DFT results

eitelite Na2Mg(CO3)2 / HSE06+D3 / calculated E_g: 6.67 eV
YCu2P2 (space group P-3m1) / r²SCAN / calculated E_g: 0.00 eV
LaIrGe (space group P4/nmm) / r²SCAN+rVV10 / calculated E_g: 0.00 eV; vs experiment: LaIrGe (tI12 (LaPtSi), I41md): band gap = 0 eV (a metal, no gap)
Pd5SnP (space group P4/mmm) / r²SCAN / calculated E_g: 0.00 eV